r2SCAN gives K₃YV₂O₈ in P3̄m1, trigonal an electron density-of-states effective mass of 2.8 m0, an effective density of states at the conduction band edge at 300 K of 1.2e+20 per cm³, an energy separation between the two lowest conduction bands of 0.00 eV, an effective hole mass of 3.4 m0, a valence-band density-of-states effective mass of 9.6 m0 and an effective density of states in the valence band at 300 K of 7.4e+20 per cm³.
r²SCAN+U gives CaVSb₂O₈ in Cmmm, orthorhombic an electron density-of-states effective mass of 0.59 m0, an effective density of states at the conduction band edge at 300 K of 1.1e+19 per cm³, an energy distance to the next-lowest conduction band with the same spin orientation of 0.58 eV, an effective hole mass of 13 m0, a valence-band density-of-states effective mass of 13 m0 and an effective density of states in the valence band at 300 K of 1.2e+21 per cm³.
r2SCAN gives Na2BiSbS4 in P2/m an electron density-of-states effective mass of 0.44 m0, an effective density of states at the conduction band edge at 300 K of 7.4e+18 per cm³, an energy separation between the two lowest conduction bands of 0.97 eV, an effective hole mass of 1.3 m0, a valence-band density-of-states effective mass of 5.0 m0 and an effective density of states in the valence band at 300 K of 2.8e+20 per cm³.
r2SCAN gives Li₃PtIn₃O₈ in R3̄m, rhombohedral an electron density-of-states effective mass of 0.58 m0, an effective density of states at the conduction band edge at 300 K of 1.1e+19 per cm³, an energy separation between the two lowest conduction bands of 1.09 eV, an effective hole mass of 6.1 m0, a valence-band density-of-states effective mass of 8.5 m0 and an effective density of states in the valence band at 300 K of 6.2e+20 per cm³.